TaCo₄Al₅(110) [P4/mmm] (slab thickness = 4.0 Å) was studied in PET-OMat-S (machine-learned potential), where its surface formation energy equals 2.02 J m⁻².

Ga_Cu in hexagonal beta-CuCNS (1 in every 8 substituted) was studied in r2SCAN, where its lattice parameter a equals 3.814 Å, its c-axis length equals 11.00 Å, its mean dopant–nearest-neighbour distance equals 2.163 Å and its volumetric strain based on volume per atom equals 2.135 %.

Within HSE06, KNa3Cu4S4 [C2/m] is found to have an average distance d_avg from K to the 12 nearest atoms of 3.216 Å and an average distance d_avg from Na to the 12 nearest atoms of 3.093 Å.

Within PBEsol, V_Sc⁰ in Sc₂Ag₃ [I4/mmm] (scandium-rich, 25 atoms/cell) is found to have a formation energy of 2.33 eV.

Cu_Au in PdAuO₂ [P6₃/mmc] (1 in every 8 substituted) was studied in TM, where its D(E) averaged from about 0.4 eV below to about 0.4 eV above E_F equals 0.573 states/eV per atom.

Within v2-sregTM, Zn_Be (11-fold site) in Be₄B [P4/nmm] (x_Zn = 6.25%) is found to have a D(E) averaged from about 0.4 eV below to about 0.4 eV above E_F of 0.098 states/eV per atom.

Hf₆TiC₇ [R-3m] was studied in r²SCAN+SOC, where its D(E) averaged from about 0.4 eV below to about 0.4 eV above E_F equals 0.126 states/eV per atom.

Within LDA, Fe₂CoNi(11-20) [R3m] (slab thickness = 4.9 Å) is found to have a largest local magnetic moment (spin contribution) of 3.015 μB.